unsupported (211) nanosheet comprising 3 cationic layers of antipolar Pbca-HfO2, Miller indices referred to a 10.0 × 5.2 × 5.0 Å cell, clean surface by r2SCAN+rVV10 (remark: not checked against measurements; the k-mesh can miss a band edge) → ionisation energy (mean of both faces) 7.02 eV, electron affinity (mean of both faces) 2.78 eV, computed band gap (counting any surface states) 4.24 eV
isolated Al2O3(001) slab of 6 cation layers built from the θ phase (C2/m), indices referred to a 11.8 × 2.9 × 5.6 Å cell, in-plane lattice parameters optimized, as-cut areas used, clean surfaces by HSE06 on r2SCAN+rVV10 geometries (remark: not checked against measurements; the film left that phase as it relaxed, and what it became depends on the search; the k-mesh can miss a band edge) → ionisation energy (mean of both faces) 8.05 eV, electron affinity (mean of both faces) 3.06 eV, computed band gap (counting any surface states) 4.99 eV